Simulation summary

Compound	Symmetry	Case	Functional	Remark	Result
ordered Hf0.5Zr0.5O2	Pc	point defect Rh_Hf, spin state with total moment 1 μB for defect charge -4 and 0 μB for defect charge -5, metastable form of the defect at charge -5	HISS	it has rearranged away from the named sites; one charge is never the lowest (negative U); such barriers missed their lab check, and real ones can be far lower	E_b,n (classical, CC diagram, q = -4 before capture) 0.11 eV; activation barrier for capture of an electron at charge -4, Marcus model 0.11 eV
4H-SiC	-	Si_C–Al_Si complex, on the quasi-cubic site of C and the quasi-cubic site of Si, net spin 1 μB at charge 0 and 0 μB at charge -1	DD-r²SCAN	the pair isn't bound at some charges; from an extrapolated curve; such barriers missed their lab check, and real ones can be far lower	classical hole-capture energy barrier from the crossing of the configuration-coordinate curves, initial charge -1 1.16 eV
bixbyite In2O3	Ia-3	point defect Ir_In, In site with 6 O ligands, mean bond length 2.18 Å, net spin moment 1 μB when the charge is +1 and 0 μB when it is 0	HISS	the carrier changes its orbital on the way; the host also self-traps holes; from an extrapolated curve; such barriers missed their lab check, and real ones can be far lower	classical hole-capture energy barrier from the crossing of the configuration-coordinate curves, initial charge 0 0.92 eV
m-HfO2	-	W_Hf–Si_Hf complex, spin state with total moment 1 μB for defect charge +1 and 2 μB for defect charge 0, metastable form of the defect at charge 0	r2SCAN	such barriers missed their lab check, and real ones can be far lower	E_b,n (classical, CC diagram, q = +1 before capture) 0.05 eV; activation barrier for capture of an electron at charge +1, Marcus model 0.05 eV
wurtzite ZnO	P63mc	Se on O's site, net spin 0 μB at charge +2 and 1 μB at charge +1	HSE06	one vibration describes it poorly; such barriers missed their lab check, and real ones can be far lower	classical hole-capture energy barrier from the crossing of the configuration-coordinate curves, initial charge +1 0.73 eV
A-type La2O3	-	point defect C_O, spin state with total moment 0 μB for defect charge +4 and 1 μB for defect charge +3, metastable form of the defect at charge +4	DD-r²SCAN	one charge is never the lowest (negative U); from an extrapolated curve; such barriers missed their lab check, and real ones can be far lower	E_b,n (classical, CC diagram, q = +4 before capture) 0.64 eV
diamond cubic Si	-	Bi_Si–Au_Si complex, spin state with total moment 3 μB for defect charge +1 and 2 μB for defect charge 0, metastable form of the defect at charge 0	HSE06	the spin is unsure; from an extrapolated curve; such barriers missed their lab check, and real ones can be far lower	E_b,n (classical, CC diagram, q = +1 before capture) 2.04 eV
beta-Ga2O3	C2/m	point defect Pb_Ga, Ga site with 6 O ligands, mean bond length 2.00 Å, net spin moment 0 μB when the charge is +1 and 1 μB when it is 0	HSE06	one charge is never the lowest (negative U); from an extrapolated curve; such barriers missed their lab check, and real ones can be far lower	E_b,n (classical, CC diagram, q = +1 before capture) 0.02 eV; activation barrier for capture of an electron at charge +1, Marcus model 0.03 eV
β-Si3N4	-	C_Si–B_Si complex, spin state with total moment 1 μB for defect charge -2 and 0 μB for defect charge -3	r2SCAN	the pair isn't bound at some charges; one vibration describes it poorly; from an extrapolated curve; such barriers missed their lab check, and real ones can be far lower	classical hole-capture energy barrier from the crossing of the configuration-coordinate curves, initial charge -3 1.28 eV
cubic InP	F-43m	point defect P_i, spin state with total moment 1 μB for defect charge 0 and 0 μB for defect charge -1	HISS	from an extrapolated curve; such barriers missed their lab check, and real ones can be far lower	classical hole-capture energy barrier from the crossing of the configuration-coordinate curves, initial charge -1 2.36 eV
diamond-cubic Ge	Fd-3m	P on Ge's site next to Sb on Ge's site, net spin 1 μB at charge +1 and 0 μB at charge 0	HISS	one charge is never the lowest (negative U); it has rearranged away from the named sites; the pair isn't bound at some charges; one vibration describes it poorly; such barriers missed their lab check, and real ones can be far lower	classical hole-capture energy barrier from the crossing of the configuration-coordinate curves, initial charge 0 0.03 eV
anatase TiO2	I4_1/amd	substitutional vanadium impurity at the Ti site, spin state with total moment 0 μB for defect charge +1 and 1 μB for defect charge 0	DD-r²SCAN	the carrier changes its orbital on the way; from an extrapolated curve; such barriers missed their lab check, and real ones can be far lower	E_b,n (classical, CC diagram, q = +1 before capture) 0.11 eV
α-Al2O3	R-3c	C on O's site next to interstitial H, net spin 1 μB at charge +2 and 0 μB at charge +1, in a metastable form at charge +2	HISS	one charge is never the lowest (negative U); such barriers missed their lab check, and real ones can be far lower	classical hole-capture energy barrier from the crossing of the configuration-coordinate curves, initial charge +1 0.09 eV; Marcus barrier for hole capture in charge state +1 0.04 eV
wurtzite GaN	-	F_i–P_N complex, spin state with total moment 1 μB for defect charge 0 and 0 μB for defect charge -1	HISS	one charge is never the lowest (negative U); such barriers missed their lab check, and real ones can be far lower	E_b,n (classical, CC diagram, q = 0 before capture) 0.38 eV; activation barrier for capture of an electron at charge 0, Marcus model 0.67 eV; classical hole-capture energy barrier from the crossing of the configuration-coordinate curves, initial charge -1 0.25 eV; Marcus barrier for hole capture in charge state -1 0.07 eV
monoclinic ZrO2	P2_1/c	point defect O_i, spin state with total moment 1 μB for defect charge -1 and 0 μB for defect charge -2	HSE06	one charge is never the lowest (negative U); the host also self-traps holes; from an extrapolated curve; such barriers missed their lab check, and real ones can be far lower	classical hole-capture energy barrier from the crossing of the configuration-coordinate curves, initial charge -2 0.07 eV
ZB GaAs	-	Vac_As–N_As complex, spin state with total moment 1 μB for defect charge 0 and 0 μB for defect charge -1, metastable form of the defect at charge 0	DD-r²SCAN	one charge is never the lowest (negative U); one vibration describes it poorly; such barriers missed their lab check, and real ones can be far lower	E_b,n (classical, CC diagram, q = 0 before capture) 0.01 eV
tetragonal SrTiO3	-	point defect Ru_Ti, spin state with total moment 3 μB for defect charge +1 and 2 μB for defect charge 0	DD-r²SCAN	the carrier changes its orbital on the way; depends on the cell's size; may include a distortion of the host itself; from an extrapolated curve; such barriers missed their lab check, and real ones can be far lower	E_b,n (classical, CC diagram, q = +1 before capture) 0.13 eV